compound; space group; case; functional; remark; result; observed
RuScH; #51; -; DFT (r2SCAN); -; mean atomic volume 11.9 Å³ per atom; -
Si2CN4; #41; compare: mixture; RPBE against the same mixture; -; energy above the competing-phase mixture (RPBE) 85 meV atom⁻¹; -
BaCsBr3; #161; -; r²SCAN+rVV10; -; "mass density 3.73 g/cc; formation energy with respect to competing phases 85 meV atom⁻¹; cohesive energy 3.77 eV atom⁻¹"; BaCsBr3 (phase not stated): density = 3.8 g/cm³ (single crystal, Eu-doped)
ZnIr2Ni; #123; -; DFT (r2SCAN); the magnetic order is undecided; magnetic moment per atom 0.37 Bohr magnetons per atom; -